Computed values

[r2SCAN on HSE06 geometries] 4H-silicon carbide [P63mc, hexagonal], Si-site As adjacent to Si-site vanadium, 4H polytype, charge +1, spin 1/2, on the hexagonal site of Si and the quasi-cubic site of Si, about Cs symmetry, nucleus: Si with 4 C at 1.87 to 1.89 Å, 3.11 Å from the atom with the most spin, mean of 2 alike (remark: the isotropic part lacks core polarization): isotropic ²⁹Si hyperfine coupling a = -12.4 MHz, axial ²⁹Si hyperfine coupling b (A∥ = a + 2b) = -0.75 MHz
[PBEsol on HSE06 geometries] silicon (Si), Cl interstitial, charge 0, spin 1/2, about C2 symmetry, nucleus: Si with 4 Si at 2.35 to 2.36 Å, 3.25 Å from the atom with the most spin, mean of 2 alike (remark: the cell is far too small for this state; sensitive to the k-mesh; the isotropic part lacks core polarization): isotropic ²⁹Si hyperfine coupling a = -13.5 MHz, axial ²⁹Si hyperfine coupling b (A∥ = a + 2b) = 0.22 MHz